HSE06 predicts that AlAgY in P-62m has a cell volume per atom of 21 A^3/atom.

HSE06 predicts that Ti3Te4 in R-3m (cell parameters taken from Sn3Te4) has a calculated energy band gap of 0.0 eV.

rVV10 gives C16H12N8Se2 in P-1 (P = 1.5 GPa) (remark: doubtful) a directionally averaged hole effective mass (harmonic mean) of 2.710 mₑ.

PET-MAD-S 1.6 (machine-learned potential) predicts that Ti3MoSi4 in Pmmm (+1.5% biaxial strain in the (001) plane) has an elastic strain energy of 3.746 meV atom⁻¹ and an average in-plane stress (σxx + σyy)/2 (tensile > 0) of 2.705 GPa.

SCAN gives SiSn in Fm-3m a DOS within ~0.2 eV of EF of 0.508 states/eV per atom and a Fermi velocity averaged over the Fermi surface of 13.26 10⁵ m/s.

LDA predicts that ReSSe in P63mc has a DOS within ~0.2 eV of EF of 0.750 states/eV per atom.

optB86b-vdW gives SnZrSi4CGe5 in R3 a DOS within ~0.4 eV of EF of 0.468 states/eV per atom.

r2SCAN+rVV10 predicts that TaNi in Pmma has a DOS within ~0.4 eV of EF of 0.844 states/eV per atom.

r2SCAN predicts that Sn2LaKO6 in I-42m (+1% (001) biaxial strain) (remark: doubtful) has a directionally averaged hole effective mass (harmonic mean) of 1.469 mₑ.

LDA gives NiPtCoCu3 in P4mm a net magnetization of 0.3 Bohr magnetons per atom.

r2SCAN+D3(BJ) predicts that CH7P7O4 in Pc (+1% (100) biaxial strain) (remark: doubtful) has a directionally averaged hole effective mass (harmonic mean) of 1.542 mₑ.

TM gives Y2SiSe in R-3m a heat of formation of -1.4 eV atom⁻¹.

PBEsol predicts that Mg3Hg2STe4 in R3m has a lowest q = 0 optical phonon frequency ν_opt (minus sign if imaginary) of 15.73 cm⁻¹.

PBEsol gives FePt2Ga in I4/mmm (+2% uniaxial strain along [001]) an average transverse strain of -0.676 %.

HSE06 gives Ga7N2As3Sb2 in R3m (P = 0.5 GPa) a calculated energy band gap of 0.0 eV.

r2SCAN predicts that CuCoY4S2 in Amm2 has a cell length a of 3.957 Å, a cell length b of 3.850 Å, a c-axis length of 22.13 Å, a ρ_calc of 5.341 g/cm³, an average nearest-neighbor distance ⟨dNN⟩ of 2.687 Å and a d_min(Cu–first shell) of 2.476 Å.

HSE12s predicts that Fe2SrBa3Se9 in P3m1 (remark: not the ground state) has a calculated energy band gap of 0.0 eV.

MACE-MPA-0 (machine-learned potential) predicts that Bi2LaIn2Ag in P-3m1 has a cell volume per atom of 29 A^3/atom.

LDA predicts that AlSc3Zn2O8 in R-3m has a directionally averaged hole effective mass (harmonic mean) of 0.972 mₑ.

BLYP gives Ti2Ta2AgCu5 in P4mm a net magnetization of 0.0 Bohr magnetons per atom.

rVV10 predicts that C16H24Br4CuN2 in C2 has a net magnetization of 0.0 Bohr magnetons per atom.

optB88-vdW predicts that B3AlN3Sb in Pm has a DOS within ~0.2 eV of EF of 0.142 states/eV per atom.

MACE-MPA-0 (machine-learned potential) gives Al8Au in I4/mmm (-0.75% (100) biaxial strain) a cell volume per atom of 16 A^3/atom.

r2SCAN gives PtAl2Fe9 in P-3m1 (cell parameters taken from Fe9Al2In) a net magnetization of 2.0 Bohr magnetons per atom.